When Pm3̄m LaPd₃(110) on top of P2₁/m TiS₃(001) is calculated with r2SCAN+rVV10, the minimum interfacial distance is 2.36 angstrom and the interfacial dipole energy is -1.50 eV.
When the Al₀.₁₂₅Ga₀.₈₇₅As₀.₂₅P₀.₇₅/GaP heterojunction on a (001) GaP substrate is calculated with HSE06+SOC, the conduction band offset (GaP relative to Al₀.₁₂₅Ga₀.₈₇₅As₀.₂₅P₀.₇₅) is 0.071 eV, the valence band offset (Al₀.₁₂₅Ga₀.₈₇₅As₀.₂₅P₀.₇₅ relative to GaP) is 0.143 eV, the computed band gap Eg of Al₀.₁₂₅Ga₀.₈₇₅As₀.₂₅P₀.₇₅ is 2.004 eV and the computed band gap Eg of GaP is 2.218 eV.